First-principles data

* one O2 molecule on free-standing monolayer h-BN with a four-atom hole (one N and its three neighbours) whose 6 rim atoms are replaced by O: r²SCAN+rVV10 (remark: r2SCAN+rVV10 missed its lab check on the few such cases measured) ΔE (free gas → permeation TS) 0.37 eV, energy of physisorption (negative if energetically favourable) -0.148 eV, penetration barrier relative to the physisorption minimum 0.52 eV
* single CO molecule on suspended graphene with one H-terminated nanopore (ten atoms of two adjacent rings missing, one H on each of 8 rim atoms): RPBE-D3(0) on r²SCAN+rVV10 geometries (remark: r2SCAN+rVV10 missed its lab check on the few such cases measured; partly strain, at r2SCAN+rVV10's lattice constant; only a gas that has settled in a well meets a barrier) ΔE (free gas → permeation TS) -0.044 eV